Calculations on the gas-phase electron-impact dissociative ionization e + BF(NH$_2$) → BF⁺ + NH$_2$ + 2e with PBE0-D3(BJ)//ωB97X-D3(BJ) (remark: not checked against measurements) yield an E$_{th}$ (thermochemical, 0 K) of 14.47 eV. Calculations on an O atom (bonded to 1 In, 1 Ga and 2 Zn; 2.79 Å from the defect) at an O vacancy holding one H (charge +1; as H on metal; the missing O was bonded to 1 In, 1 Ga and 1 Zn; nearest metals Zn at 1.9 Å, In at 2.2 Å, Zn at 2.7 Å, Ga at 2.9 Å and In at 3.2 Å) in amorphous InGaZnO4 of low density (5.24 g/cm³) with DFT-r2SCAN (remark: such values missed their lab check; a learned potential made the glass; the sign means little, as η is near 1) yield a ¹⁷O quadrupole coupling C_Q (eQV_zz/h) of 2.52 MHz and a η$_Q$ of 0.92. With B2GP-PLYP-D3(BJ)//ωB97X-D3(BJ), we obtain for gaseous Ni(EtCp)H (name: (ethylcyclopentadienyl)hydridonickel) (remark: not checked against measurements; the double hybrid and the other functionals disagree) an adiabatic electron affinity of 1.86 eV. Calculations on diffusion of the Ni vacancy along the coincidence interface of NiAl(110) with bcc Ta(110) (2:3 surface cells in registry, relative rotation 0°, tantalum strained by 0.1% and 0.1%) with DFT-PBEsol (remark: the same calculation in r2SCAN missed its lab check; an idealized interface) yield a barrier height for diffusive migration along [001] of 1.31 eV.